Computed values

Crystal & Symmetry & System & Functional & Remark & Result \\
\hline
HfZrO4 & Pc & Ga on Hf's site, polar orthorhombic phase, Hf and Zr in alternate (001) planes, charge +1, spin 1, about C1 symmetry, nucleus: O with 1 Ga at 1.95 Å and 2 Zr at 2.05 to 2.20 Å, 2.73 Å from the atom with the most spin & r²SCAN on HSE06 geometries & a lower, rearranged state exists; in a test radical the isotropic part was over 25% off the all-electron value & isotropic ¹⁷O hyperfine constant A$_{iso}$ -4.03 MHz; oxygen-17 anisotropic hyperfine constant b, defined by A∥ = a + 2b -4.48 MHz \\
alpha-quartz SiO$_2$ & P3$_2$21 & $\mathrm{Sc_{Si}}$ defect, charge 0, spin 1/2, about C1 symmetry, nucleus: O with 2 Si at 1.60 to 1.63 Å, 2.52 Å from the atom with the most spin & PBEsol on HSE06 geometries & HSE06, which gave the structure, may spread the hole too far & isotropic ¹⁷O hyperfine constant A$_{iso}$ -1.76 MHz; oxygen-17 anisotropic hyperfine constant b, defined by A∥ = a + 2b -16.6 MHz; ¹⁷O nuclear quadrupole coupling e²Qq/h -4.72 MHz; N↑ − N↓ in the atom's Voronoi cell 0.100 electrons \\
rutile GeO$_2$ & - & $\mathrm{V_{O}}$–$\mathrm{N_{O}}$ center, charge +2, spin 1/2, about C2v symmetry, nucleus: O with 3 Ge at 1.88 to 1.90 Å, 3.21 Å from the atom with the most spin, mean of 2 alike & r²SCAN on HSE06 geometries & in a test radical the isotropic part was over 25% off the all-electron value & isotropic ¹⁷O hyperfine constant A$_{iso}$ 0.62 MHz; oxygen-17 anisotropic hyperfine constant b, defined by A∥ = a + 2b -0.61 MHz \\
α-Al2O3 & R-3c & Ge on Al's site next to a vacancy of Al, charge -1, spin 1/2, about C1 symmetry, nucleus: O with 3 Al at 1.87 to 1.99 Å, with the most spin & r²SCAN on HSE06 geometries & in a test radical the isotropic part was over 25% off the all-electron value & isotropic ¹⁷O hyperfine constant A$_{iso}$ -92.5 MHz; oxygen-17 anisotropic hyperfine constant b, defined by A∥ = a + 2b -110 MHz \\
m-HfO$_2$ & - & $\mathrm{F_{O}}$–$\mathrm{C_{O}}$ center, charge +2, spin 1/2, on the O site with 3 Hf at a mean 2.08 Å and the O site with 3 Hf at a mean 2.08 Å, about C1 symmetry, nucleus: O with 1 C at 1.45 Å and 3 Hf at 2.20 to 2.21 Å, 1.45 Å from the atom with the most spin & r²SCAN on HSE06 geometries & in a test radical the isotropic part was over 25% off the all-electron value & isotropic ¹⁷O hyperfine constant A$_{iso}$ -22.3 MHz; oxygen-17 anisotropic hyperfine constant b, defined by A∥ = a + 2b -11.9 MHz \\
monoclinic ZrO$_2$ & P2$_1$/c & $\mathrm{Fe_{Zr}}$ defect, charge 0, spin 2, about C1 symmetry, nucleus: O with 3 Zr at 2.10 to 2.20 Å and 1 Fe at 2.31 Å, 2.31 Å from the atom with the most spin & DD-PBE0 on HSE06 geometries & the ground state is unsure & isotropic ¹⁷O hyperfine constant A$_{iso}$ -9.61 MHz; oxygen-17 anisotropic hyperfine constant b, defined by A∥ = a + 2b -2.82 MHz; ¹⁷O nuclear quadrupole coupling e²Qq/h -1.28 MHz; N↑ − N↓ in the atom's Voronoi cell 0.055 electrons \\
wurtzite ZnO & P63mc & N on O's site next to a vacancy of O, charge +2, spin 1/2, about Cs symmetry, nucleus: O with 4 Zn at 1.89 to 2.00 Å, 3.2 Å from the atom with the most spin, mean of 2 alike & r²SCAN on HSE06 geometries & in a test radical the isotropic part was over 25% off the all-electron value & isotropic ¹⁷O hyperfine constant A$_{iso}$ -1.31 MHz; oxygen-17 anisotropic hyperfine constant b, defined by A∥ = a + 2b -2.05 MHz \\
anatase TiO2 & I41/amd & Cu on Ti's site, charge +2, spin 5/2, about Cs symmetry, nucleus: O with 1 Cu at 2.01 Å and 2 Ti at 2.08 to 2.16 Å, 2.01 Å from the atom with the most spin, mean of 2 alike & DFT-HSE06 & a lower, rearranged state exists & isotropic ¹⁷O hyperfine constant A$_{iso}$ -18.2 MHz; oxygen-17 anisotropic hyperfine constant b, defined by A∥ = a + 2b -23.4 MHz; ¹⁷O nuclear quadrupole coupling e²Qq/h -12.8 MHz; quadrupolar asymmetry parameter η$_Q$ 0.22; N↑ − N↓ in the atom's Voronoi cell 1.030 electrons; PAW-sphere s spin population of the atom 0.018 electrons \\